Computed values

[harmonic transition-state theory on r2SCAN+rVV10//rev-vdW-DF2] the reaction SiH2F* → SiHF* + H* on Ni/Si-terminated NiSi(010) (axes b < a < c) (remark: the same calculation in rev-vdW-DF2 missed its lab check on barriers; the saddle has no imaginary mode on a rigid slab; the barrier may be too low, as DFT didn't follow the whole path): log10 of the backward rate constant in s⁻¹ (300 °C, per site at unit coverages) = 5.3
[rev-vdW-DF2//r2SCAN+rVV10] I-covered Si(111) at 1.3 I atoms/nm², starting from the clean (2×2) reconstruction with adatoms and rest atoms, 1.53 nm² slab cell (remark: a rebuilt layer, which a real surface needn't reach; r2SCAN+rVV10 missed its lab check on level shifts): shift of the vacuum level from the unmodified surface (against the potential deep in the slab) = 0.10 eV
[r2SCAN on r2SCAN+rVV10 geometries] clean Ru(0001), surface Ru atom (bonded to 9 Ru, and to O and C of the adsorbate; level with the adsorbate-free surface's top heavy atom; one of 4 alike) beside intact adsorbed dicobalt hexacarbonyl tert-butylacetylene, 0.63 nm⁻² coverage (remark: partly dissociated, with a bond stretched by over 18%): Bader charge of Ru (ground state) = 0.17 e, Bader charge of Ru (with the core hole, counting its charge) = -0.13 e
[LAK on r2SCAN+rVV10 geometries] W-site-doped 2H-WS2 (P63/mmc) with an atomic ratio Tc/(W + Tc) of 4.17% (7.7×10²⁰ cm⁻³), bulk layered crystal, periodic neutral dopants, undoped r2SCAN+rVV10 lattice, site symmetry mm2, no SOC (remark: not checked against measurements; another form is close in energy, and other methods may prefer it): shift of the valence band edge on doping (aligned at the host's cores) = -0.055 eV, spectral weight kept by the valence band edge = 91 %, share of the valence band edge on Tc = 5.9 %, spin splitting of the valence band edge (minority minus majority) = 0.061 eV
[harmonic transition-state theory on optB88-vdW//rev-vdW-DF2] AlH(CH3)2* → Al(CH3)2* + H* on the Al-terminated RuAl(100) surface with 11.2 CO/nm² preadsorbed, slab cell with a surface area of 1.07 nm² (remark: the same calculation in rev-vdW-DF2 missed its lab check on clean surfaces' barriers; an adsorbed state may be short-lived; the surface itself rearranges; the layer rearranges into a higher form than its reference, and a lower one may exist): log10 of the forward rate constant in s⁻¹ (200 °C) = -10.5, log10 of the forward rate constant in s⁻¹ (300 °C) = -6.9, log10 of the forward rate constant in s⁻¹ (400 °C) = -4.4
[r2SCAN with half a core hole] amorphous InGaZnO4 of low density (5.24 g/cm³), O atom (neighbours In at 2.05 Å (which has 4 O), In at 2.08 Å (5 O), In at 2.13 Å (6 O)), defect-free, quenched sample 8, 1 eV broadening, energy scale calibrated to ZnO's measured peak (remark: such values missed their lab check; a learned potential made the glass): onset of the O K-edge absorption (where the cross-section reaches 0.25 Mb) = 531.37 eV, centroid of the O K-edge absorption (over 528 to 548 eV) = 538.16 eV, peak energy of the O K-edge absorption (1st of 2 peaks) = 533.8 eV, peak energy of the O K-edge absorption (2nd of 2 peaks) = 537.3 eV
[r2SCAN+rVV10] SiO2(101) surface (α-cristobalite) bearing 4.9 OH/nm² as single silanols, reaction O-Mn(C5H5)* + HCOOH → O-Mn(O2CH)* + CpH (co-reactant's ligand exchange; following O-H* + MnCp2 → O-Mn(C5H5)* + CpH; the grafted Mn is bonded to one O and one OH of the surface), in-plane supercell area 1.63 nm² (remark: the reference surface isn't in its lowest form; the reference surface relaxed to a lower form; the surface rearranged as it relaxed): zero-point correction to the activation barrier (from the adsorbed state) = -0.13 eV, zero-point correction to the transition-state energy (relative to the separated reactants) = -0.10 eV, zero-point correction to the adsorption energy before reaction = 0.03 eV, zero-point correction to the reaction energy (from the separated reactants to the separated products) = -0.02 eV
[HSE06] 4H-SiC, S–Ti defect pair (S_{C}–Ti_{Si}), 4H polytype, charge +1, spin 1/2, on the quasi-cubic site of C and the quasi-cubic site of Si, about Cs symmetry, nucleus: C with 3 Si at 1.83 to 1.84 Å and 1 Ti at 2.04 Å, 2.04 Å from the atom with the most spin, mean of 2 alike (remark: not fully relaxed): principal ¹³C hyperfine value (smallest in size) = -3.40 MHz, principal ¹³C hyperfine value (middle in size) = -9.43 MHz, principal ¹³C hyperfine value (largest in size) = -11.7 MHz, core-polarization part of the isotropic ¹³C hyperfine coupling = -0.99 MHz
[PBEsol on r2SCAN geometries] NbN (space group P-6m2, hexagonal), Ge in an interstitial position (Ge_{i}) (remark: not checked against measurements; it pushes an atom of N off its site): solution energy (against bulk Ge) = 9.45 eV
[r2SCAN+rVV10//rev-vdW-DF2] reaction AlI3* → AlI2* + I* on Al-terminated θ-CuAl2(001) precovered with 2.2 acac per nm², 1.83 nm² cell, acac: acetylacetonate (remark: the same calculation in rev-vdW-DF2 missed its lab check on clean surfaces' barriers; the layer has a lower arrangement that the search missed; the surface itself rearranges; the layer rearranges into a higher form than its reference, and a lower one may exist; the clean surface's cell may differ in width; the clean surface's value is doubtful): energy of the transition state less that on the clean surface, both relative to the gas = 0.81 eV
[PBEsol on HSE06 geometries] anatase (TiO2), Zn at the Ti position (Zn_{Ti}), charge -1, spin 1/2, about C2v symmetry, nucleus: Zn with 6 O at 2.01 to 2.21 Å, part of the defect, 2.21 Å from the atom with the most spin (remark: this charge is never the stable one; the isotropic part lacks core polarization): isotropic ⁶⁷Zn hyperfine coupling a = -7.33 MHz, axial ⁶⁷Zn hyperfine coupling b (A∥ = a + 2b) = -0.84 MHz
[r2SCAN on HSE06 geometries] m-ZrO2, Ru at the Zr position (Ru_{Zr}), charge -3, spin 1/2, about C1 symmetry, nucleus: Zr with 7 O at 1.98 to 2.30 Å, 3.65 Å from the atom with the most spin (remark: this charge is never the stable one): net spin on the atom (in its Voronoi cell) = 0.009 electrons
[BEEF-vdW on rescaled rev-vdW-DF2 geometries] outward diffusion of H at the Sc-terminated ScSi(010) surface, axes c < a < b, the most weakly bound atom of an adsorbed layer of 10.3 H atoms/nm² (6 per cell), with the others left on the surface, from its most stable site 2.15 to 4.3 Å deep to that up to 2.15 Å deep (remark: not checked against measurements): overall barrier (without zero-point energy) = 0.85 eV
[r2SCAN ΔSCF on r2SCAN+rVV10 geometries] TiN(111), with a full layer of NH in the places of the next N, Al atom (in C2H6Al; bonded to 2 C, and to 2 N of the surface) of the adsorbed product of the step N-H* + AlMe3 → N-AlMe2* + CH4, coverage 1.08 per nm² (remark: its lab check passed, but had no case like this; an idealized termination; its calibration, in a metal, may not carry over; the product may have lower forms): core-level Al 2p3/2 binding energy (from the Fermi level, calibrated to one measured line) = 73.11 eV
[optB88-vdW on rev-vdW-DF2 geometries] clean Ta(110), ordered monolayer of the carboxylic acid C12H24O3 (R-COOH → RCOO* + ½ H2, R = 11-hydroxyundecyl), Γ = 3.72 molecules nm⁻², 2/cell (remark: not checked against measurements; a carboxylate has bent over, and binds through its carbon too): reaction energy per molecule (from the uncoated surface and the gas, negative if favourable) = -4.83 eV
[RPBE//rev-vdW-DF2] SiH3SiH2SiH2 adsorbed on Si-terminated PtSi(011) (axes b < a < c) precovered with 3.8 CH3 per nm², 1.58 nm² cell (remark: the same calculation in rev-vdW-DF2 missed its lab check on clean surfaces): formation energy (against SiH4(g) and H2(g)) = -0.12 eV, change in adsorption energy from the clean surface (positive if weaker) = 0.15 eV
[transition-state theory on HSE06-D3(BJ)//r2SCAN+rVV10 with a ωB97M-V cluster correction] β-Si3N4(0001) terminated with 6.0 NH2 and 6.0 NH groups per nm², reaction Ta-N-H* + TiCl4 → Ta-N-TiCl3* + HCl (next cycle's ligand exchange; following N-H* + TaCl5 → N-TaCl4* + HCl and then N-TaCl4* + NH3 → N-TaCl3(NH2)* + HCl and then N-TaCl3(NH2)* + NH3 → N-TaCl2(NH2)2* + HCl and then N-TaCl2(NH2)2* + NH3 → N-TaCl(NH2)3* + HCl and then N-TaCl(NH2)3* + NH3 → N-Ta(NH2)4* + HCl; the grafted Ta is bonded to one NH of the surface), A_cell = 1.50 nm² (remark: r2SCAN+rVV10 missed its lab check on barriers; a higher saddle may lie on the way; the products lie above the transition state; the saddle covers only a later part of the step): log10 of the rate constant of crossing the barrier in s⁻¹ (from the start of the path, 100 °C) = -4.0, log10 of the rate constant of crossing the barrier in s⁻¹ (from the start of the path, 200 °C) = -0.2, log10 of the rate constant of crossing the barrier in s⁻¹ (from the start of the path, 300 °C) = 2.3, log10 of the rate constant of crossing the barrier in s⁻¹ (from the start of the path, 400 °C) = 4.0
[HISS] bixbyite In2O3 (space group Ia-3, cubic), Mn at the In position (Mn_{In}), 6-fold O-coordinated In site, mean distance 2.19 Å, total magnetic moment 3 μB for q = +1 and 4 μB for q = 0, metastable configuration for q = +1 (remark: from an extrapolated curve; such barriers missed their lab check, and real ones can be far lower): classical capture barrier from the configuration-coordinate curves (electron capture at charge +1) = 0.02 eV
[r2SCAN on r2SCAN+rVV10 geometries] bare (10-10) face of GaN, surface Ga atom (bonded to 3 N, and to Cl of the adsorbate; 0.1 Å below the adsorbate-free surface's top heavy atom; Ga-N 1.88 to 1.97 Å, Ga-adsorbate Cl 2.52 Å) beside intact adsorbed Si2Cl6, 1.01 nm⁻² coverage (remark: partly dissociated, with a bond stretched by over 18%; at best metastable, as a reacted form is lower): Bader charge of Ga (ground state) = 1.59 e, Bader charge of Ga (with the core hole, counting its charge) = 1.86 e
[r²SCAN] IrSi (space group Pnma, orthorhombic), migration of the Ar interstitial, along the migration path, Ar displaces a host Si atom and occupies its site (remark: not checked against measurements; the small cell strains the interstitial, raising its energy; the small cell strains the saddle, raising its energy; a lower path may have been missed): migration barrier for diffusion along [010] (without zero-point energy) = 2.39 eV, migration barrier for diffusion along [010] (with zero-point energy) = 2.38 eV
[r2SCAN-D4//ωB97X-D3(BJ)] gas-phase oxidative addition CuCp + SiH2Cl2 → CuH(SiHCl2)Cp (remark: the same calculation in ωB97M-V missed its lab check on transition metals' reaction enthalpies; a species has a lower, rearranged form; a species is a high-lying triplet, not what would really form): reaction enthalpy at 298 K = 70.8 kJ/mol
[r2SCAN-D4//ωB97X-D3(BJ)] reactant complex (RC) for the addition reaction WOCl4 + HCOOH → W(HCOO)(OH)Cl4 in the gas phase, 2S+1 = 1 (remark: not checked against measurements): enthalpy at 298 K relative to the separated reactants = -68.2 kJ/mol
[PBEsol on HSE06 geometries] monoclinic HfO2, Si–Cu defect pair (Si_{Hf}–Cu_{i}), charge +2, spin 1/2, about C1 symmetry, nucleus: Cu with 5 O at 1.91 to 2.24 Å, 1 Si at 2.52 Å and 1 Hf at 2.74 Å, part of the defect and with the most spin (remark: not checked against measurements): quadrupole coupling eQVzz/h of ⁶³Cu = 37.6 MHz
[HSE06 on r2SCAN geometries] non-crystalline In-Ga oxide of metal composition In:Ga = 1:1, O atom (neighbours Ga at 1.90 Å (which has 4 O), Ga at 1.97 Å (3 O), In at 2.13 Å (5 O), In at 2.24 Å (4 O); 3.14 Å from the defect) at an O vacancy holding one H (charge -1; as H on metal; the missing O was bonded to 1 In and 2 Ga; nearest metals Ga at 2.0 Å, Ga at 2.2 Å, In at 2.3 Å, In at 2.8 Å and In at 3.5 Å) (remark: such values missed their lab check; a learned potential made the glass; metals trap two of the electrons, and in HSE06 such forms are almost never as stable as charge +1; includes a lasting rearrangement of the glass): quadrupole coupling C_Q of ¹⁷O = 2.32 MHz, field-gradient asymmetry η = 0.42
[PBEsol] amorphous Ni2Si, melt-quenched, begun with parallel moments (remark: a learned potential made the glass): rough share of the projected density of states at the Fermi level (on Ni) = 93 %, rough share of the projected density of states at the Fermi level (on Si) = 7 %
[r²SCAN] amorphous Ga-Zn oxide (Ga:Zn = 5:1), Ga atom (bonded to 4 O; 3.23 Å from the defect) at an O vacancy holding one H (charge -1; as H on metal; the missing O was bonded to 2 Ga and 1 Zn; nearest metals Ga at 1.4 Å, Ga at 1.8 Å, Zn at 2.8 Å, Ga at 3.2 Å and Ga at 3.3 Å) (remark: such values missed their lab check; a learned potential made the glass; metals trap two of the electrons): quadrupole coupling C_Q of ⁷¹Ga = 7.9 MHz, field-gradient asymmetry η = 0.65
[DD-PBE0 on HSE06 geometries] wurtzite AlN (space group P63mc, hexagonal), Mg–H defect pair (Mg_{Al}–H_{i}), charge -1, spin 1/2, about Cs symmetry, nucleus: N with 4 Al at 1.87 to 1.92 Å and 1 H at 2.14 Å, 2.14 Å from the atom with the most spin (remark: this charge is never the stable one): isotropic ¹⁴N hyperfine coupling a = 11.1 MHz, axial ¹⁴N hyperfine coupling b (A∥ = a + 2b) = 2.89 MHz, quadrupole coupling eQVzz/h of ¹⁴N = -0.13 MHz, net spin on the atom (in its Voronoi cell) = 0.051 electrons
[rev-vdW-DF2] Rh(CH2CHCH2)3 on H/Rh(111) at an H precoverage of 5.1 atoms/nm², slab cell with a surface area of 1.57 nm² (remark: this method missed its lab check on clean surfaces): adsorption energy (negative if bound) = -1.74 eV
[r2SCAN+rVV10] polar orthorhombic Hf0.75Zr0.25O2 (space group 29) with cation-site Al at 6.25% and compensating O vacancies on 1.56% of the O sublattice, unstressed, disorder represented by a single Hf23Zr7Al2O63 quasirandom cell: effective coordination number of O = 3.3, mean bond length of O = 2.109 Å
[PW6B95-D3(BJ)//ωB97X-D3(BJ)] reaction of Ir(EtCp)(CO)2 with NH2 in the gas phase to form Ir(cyclo[C(CH2CH2)CHCHCHCH])(CO)2 + NH3 (remark: the same calculation in ωB97M-V missed its lab check on transition metals' reaction enthalpies): reaction enthalpy at 298 K = -23.1 kJ/mol
[rev-vdW-DF2//r2SCAN+rVV10] initially bare Si0.5Ge0.5(100), with buckled dimers (p(2×2)), after adsorbing 6.5 Cl per nm², removal of one surface atom as SiCl(g), 1.23 nm² cell (remark: not checked against measurements; an upper bound; one random arrangement of the alloy): removal energy (at the easiest site found, with any ligands taken from the surface) = 4.82 eV
[harmonic transition-state theory on r2SCAN+rVV10//rev-vdW-DF2] dissociation of adsorbed HF into adsorbed F and H on Al-terminated Al3Ta(110) precovered with 17.2 F per nm², slab cell with a surface area of 1.4 nm² (remark: the same calculation in rev-vdW-DF2 missed its lab check on clean surfaces' barriers; the layer has a lower arrangement that the search missed; the surface itself rearranges; counts from the reactant's rearranged layer; the top may be too high, as its layer is in a higher form than the reactant's; may include a further rebuilding of the surface; the layer is metastable): log10 of the reaction probability per collision from the gas (300 °C, if the layer doesn't block it) = -7.8